First-principles data

According to HSE06 hybrid DFT, Zr on Si's site next to interstitial O in α-quartz SiO2 (space group P3221) (net spin 1 μB at charge -1 and 0 μB at charge -2, in a metastable form at charge -2) has a transition level ε(−/2−) measured from the VBM of 4.41 eV and a transition level ε(−/2−) measured down from the CBM of 3.41 eV.
At the HSE06 on r2SCAN+rVV10 geometries level, Sr in place of Hf at the head-to-tail 90° domain wall on (011) in polar orthorhombic (Pca21) HfO2 (a twin that exchanges b and c, by the operation (a,c,b), charge -2, defect at (0, 0, 0) of the non-polar parent's cell, one defect per 74 Å² of wall, wall moving with oxygen staying in its cation tetrahedron) (remark: not checked against measurements; the periodic cell distorts the wall's potential step; the wall slides freely from some places; uncorrected for its images' field, which can attract the wall) shows an overall energy barrier for the domain wall to pass the defect, easier direction of 0.398 eV and an overall energy barrier for the domain wall to pass the defect, harder direction of 0.587 eV.
At the transition-state theory on HSE06-D3(BJ) on r2SCAN+rVV10 geometries level, one P atom + pristine 1L-MoS2 (1H phase, no substrate) (remark: not checked against measurements; the atom probably desorbs more easily than it passes; rough, by a factor of ten or more; no tunnelling) shows a log₁₀ of the rate in s⁻¹ of crossing the membrane's permeation barrier from the landing site (T = 25 °C) of -28.2 and a log₁₀ of the rate in s⁻¹ of crossing the membrane's permeation barrier from the landing site (T = 400 °C) of -6.0.
At the r2SCAN meta-GGA level, cubic ZnS (F-43m) with I/(I+S) = 3.12% (8.0×10²⁰ cm⁻³) (periodic charge-neutral doping, pristine r2SCAN lattice constants, SOC not included) (remark: the same calculation in HSE06 missed its lab check) shows a rigid-band blue shift of the absorption edge of the undoped host at the same electron density of 1.116 eV, a rigid-band electron optical effective mass of the undoped host at equal carrier density of 0.455 m₀ and a bare plasma energy for the same number of electrons in the rigid bands of the undoped host of 1.56 eV.
At the PBEsol on HSE06 geometries level, ruthenium at an interstitial site in corundum (Al2O3) (charge -1, spin 1/2, about C1 symmetry, nucleus: Ru with 4 O at 2.01 to 2.52 Å and 3 Al at 2.19 to 2.28 Å, part of the defect and with the most spin) (remark: not checked against measurements; this charge is never the stable one) shows a ¹⁰¹Ru NQCC (eQV_zz/h) of -117 MHz.
At the rev-vdW-DF2 level, an ordered monolayer of the thiol C8H18S (R-SH → RS* + H*, R = octyl, H* on a surface anion) on bare MgO(100) (3.25 molecules per nm², 2 per cell) (remark: not checked against measurements; protons moved, so the layer isn't quite the equation's product) shows an average reaction energy per adsorbate (uncoated surface and gas as reference, negative = favourable) of -1.13 eV and a monolayer formation energy per unit area from the uncoated surface and the gas (negative if favourable) of -3.7 eV/nm².
At the r2SCAN meta-GGA level, Ge on Ga's site next to interstitial N in wurtzite GaN (space group P63mc) (charge +1, C1 but nearly Cs symmetry, local vibrational mode: the 4th highest of 4, in a phonon gap) (remark: its lab check passed, but had no case like this) shows a wave number within the harmonic approximation of 459 cm^-1, a localised-mode wavenumber in the harmonic approximation for ¹⁵N rather than ¹⁴N on the defect's N site of 453 cm^-1 and a harmonic frequency with ¹⁵N substituted for ¹⁴N at an N site 1.34 Å from the defect N atom of 453 cm^-1.
At the rev-vdW-DF2//r2SCAN+rVV10 level, initially bare GaAs(110), after adsorbing 22.2 F per nm² (1.35 nm² cell) (remark: a rebuilt layer, which a real surface needn't reach; r2SCAN+rVV10 missed its lab check on level shifts) shows a vacuum potential energy step change from the unmodified surface, relative to the deep-slab potential of 2.39 eV.
According to r2SCAN meta-GGA, an interface-adjacent H interstitial in the Al2SiO5/GaN(0001) heterostructure (2.8 Å into amorphous Al2SiO5 from interface 2 (N face, (000-1), of GaN against Al2SiO5), bonded to 1 O at charge +1 and to 1 Al at charge -1, EF at the GaN VBM, vs. H2 molecules) (remark: one site in one model; not checked against measurements) has a formation energy, charge state 0 of 2.29 eV and a formation energy, charge state -1 of 3.21 eV.
At the TASK level, N_O defect near the interface between amorphous HfO2 and the amorphous InGaZn4O7 beneath it (site in the amorphous InGaZn4O7 film, 0.2 Å off interface 2, bonds to 2 hafnium and 1 zinc) (remark: one site in one model; the glass itself may hold the carrier; includes a wider rearrangement of the stack; not converged with the cell's size; the same calculation in HSE06 missed its lab check) shows a (+5/+4) charge transition level above the a-InGaZn4O7 VBM of 0.17 eV and a (+3/+1) charge transition level above the a-InGaZn4O7 VBM of 1.44 eV.
According to DD-RSH-CAM, potassium at an interstitial site in B20 RuSi (remark: an unsure finite-size correction; the carriers may be the host's own; a lower state may be missing; the guest may have taken a host atom's site; spin-orbit coupling matters here, and is left out; this method missed its lab check) has a transition level ε(+/0) measured from the VBM of 0.12 eV and a transition level ε(+/0) measured down from the CBM of 0.35 eV.
According to r2SCAN ΔSCF on HSE06 geometries, an Al atom (bonded to 4 O at 1.74 to 1.85 Å; 3.3 Å from the defect's centre; 4.8 Å into the amorphous Al2O3 from the interface at the Ga face (0001) of Al0.25Ga0.75N) at interstitial H (charge +1; 4.9 Å into the amorphous Al2O3 from the interface at the N face (000-1) of Al0.25Ga0.75N) in a stack of Al2O3 on (0001)-oriented Al0.25Ga0.75N (remark: atoms' shifts narrowly missed their lab check; one small model of the interface; the glass has partly ordered; the frozen core made Al's shifts 12% off in test molecules) has an Al 2p core-level shift relative to the same atom in the defect-free structure of 0.38 eV.